Calculated properties

Q: What does DFT (r2SCAN) give for Ir8Ta (I4/mmm, no. 139)?
A: The mean density of states in a window of roughly ±0.2 eV centred on EF is 0.836 states/eV per atom.

Q: What does MACE-MPA-0 (machine-learned potential) give for TiIr2Al5 (I4/mmm)?
A: The Voigt–Reuss–Hill shear modulus is 84.83 GPa, the Young's modulus (Voigt–Reuss–Hill average) is 212.1 GPa, the elastic modulus C11 is 258.2 GPa, the elastic modulus C12 is 89.36 GPa, the elastic modulus C13 is 90.08 GPa and the elastic modulus C33 is 221.1 GPa.

Task: estimate the DFT (PBEsol) result for Al7Cu4Rh (Cmm2, no. 35) (P = 16 GPa).
Answer: mean density of states in a window of roughly ±0.4 eV centred on EF 0.308 states/eV per atom

Task: estimate the DFT (PBEsol) result for Sr2PbO4 (Cmce).
Answer: electron effective mass m* 0.53 mₑ

Task: estimate the DFT-LDA result for Ga4TeSe3 (P63mc).
Answer: volume per atom 25.2 Å³/atom

Task: estimate the OFR2 result for Ga2ZnCuY (I4mm, no. 107) (remark: doubtful: it includes the strain energy of another functional's geometry).
Answer: E_form -0.46 eV/atom

Q: What does DFT (PBEsol) give for ScAsSb (P4/nmm)?
A: The mass per unit volume is 6.122 g/cm3, the average nearest-neighbor distance is 2.740 Å, the a-axis length is 4.078 Å, the c-axis lattice parameter is 7.883 Å and the average distance from the Sc site to its 9 nearest neighbors is 3.016 Å.

Task: estimate the optB88-vdW result for ZnPd3Sc4 (P4/mmm, no. 123) (remark: doubtful).
Answer: mean density of states in a window of roughly ±0.2 eV centred on EF 0.710 states/eV per atom

Task: estimate the hybrid DFT (HSE06) result for Hg4Sr2Ba (Immm, no. 71).
Answer: volume per atom 33.9 Å³/atom

Q: What does GW (G0W0@r2SCAN) give for Hf2La2SiO9 (C2/m, no. 12)?
A: The theoretical min. direct gap is 6.674 eV.

Q: What does hybrid DFT (HSE06) give for permingeatite (Cu3SbSe4) (-2.25% (110) biaxial strain, out-of-plane dimension fixed)?
A: The mean density of states in a window of roughly ±0.2 eV centred on EF is 0.049 states/eV per atom.

Q: What does DFT (PBEsol) give for Bi2ZnHf6 (P-62m, no. 189)?
A: The volume per atom is 21.3 Å³/atom.